Task: estimate the TASK result for a near-interfacial S atom occupying one C site in a stack of SiO2 on the polar planes of 4H-SiC (interface 1: SiO2 on Si-face 4H-SiC(0001), depth in SiC: 1.2 Å, nearest neighbors of site: 4 Si) (remark: one site in one model; a metastable level in HSE06; the same calculation in HSE06 missed its lab check).
Answer: (+2/+1) charge transition level above the VBM of 4H-SiC 2.36 eV and (+1/0) charge transition level above the VBM of 4H-SiC 2.30 eV

Q: What does HSE06 hybrid DFT give for an O vacancy with added F near the interface of Al2O3 on 4H-SiC(0001) (0.8 Å into the amorphous Al2O3 from interface 1, the Si face, (0001), of 4H-SiC against Al2O3) (remark: one site in one model; one charge is only metastable; the glass itself may hold the carrier; includes a wider rearrangement of the stack; this method missed its lab check)?
A: The (+1/0) charge transition level above the VBM of 4H-SiC is 3.64 eV.